DFT results

Task: estimate the rVV10 result for substitutional chromium on the selenium site (Cr_{Se}) (site 1 of 2) in 3R-gallium monoselenide (1 of 14 replaced).
Answer: cell spin magnetic moment 4 μ_B and maximum spin magnetic moment on a single atom 3.696 μ_B

Task: estimate the rVV10 result for CuAsF5 (space group C2/c).
Answer: cell spin magnetic moment 4 μ_B and maximum spin magnetic moment on a single atom 0.730 μ_B

Q: What does HLE16 give for substitutional lead on the lithium site (Pb_{Li}) in Li4Ca2MgSi2N6 (space group C2/m) (1 of 12 replaced)?
A: The cell spin magnetic moment is 1.001 μ_B and the maximum spin magnetic moment on a single atom is 0.269 μ_B.

Task: estimate the HISS result for substitutional titanium on the tantalum site (Ti_{Ta}) in KNaTa2O6 (space group Amm2) (1 of 6 replaced).
Answer: cell spin magnetic moment 1 μ_B

Q: What does HSE12s give for Sr substituting for Ba (6-fold site) in Ba3Cr2O8 (space group R-3m) (1 in 6)?
A: The cell spin magnetic moment is 4 μ_B and the maximum spin magnetic moment on a single atom is 0.883 μ_B.

Task: estimate the r2SCAN+rVV10 result for substitutional nitrogen on the oxygen site (N_{O}) (5-fold site) in Sr2NiPoO6 (space group C2/m) (1 of 18 replaced).
Answer: cell spin magnetic moment 1 μ_B and maximum spin magnetic moment on a single atom 0.515 μ_B

Q: What does r2SCAN+D3(BJ)-ATM give for a neutral francium monovacancy (V_{Fr}) in Fr2SiCl6 (space group Fm-3m) (simulation box of 36 atoms)?
A: The cell spin magnetic moment is 1 μ_B and the maximum spin magnetic moment on a single atom is 0.040 μ_B.

Q: What does BEEF-vdW give for Ga substituting for Ge in Cu2CoGeS4 (space group I-42m) (1 in 4) (remark: not the ground state; doubtful: the moment doesn't fit the electron count, so bands are partly filled on this k-mesh)?
A: The cell spin magnetic moment is 11.9 μ_B and the maximum spin magnetic moment on a single atom is 2.156 μ_B.

Task: estimate the r2SCAN+rVV10 result for substitutional cobalt on the iridium site (Co_{Ir}) in IrRh (space group R-3m) (1 of 16 replaced) (remark: doubtful).
Answer: cell spin magnetic moment 2.303 μ_B

Q: What does DFT (PBEsol) give for substitutional niobium on the barium site (Nb_{Ba}) in Ba2LaRuO6 (space group R-3) (1 of 8 replaced) (remark: not the ground state)?
A: The cell spin magnetic moment is 9 μ_B and the maximum spin magnetic moment on a single atom is 1.271 μ_B.

Q: What does vdW-DF2 give for substitutional tin on the sulfur site (Sn_{S}) (site 8 of 8) in zinc monosulfide (space group P3m1) (1 of 24 replaced) (remark: doubtful)?
A: The cell spin magnetic moment is 0.113 μ_B and the maximum spin magnetic moment on a single atom is 0.030 μ_B.

Task: estimate the rVV10 result for Te substituting for I in CuI (space group P-3m1) (1 in 18).
Answer: cell spin magnetic moment 0.991 μ_B and maximum spin magnetic moment on a single atom 0.136 μ_B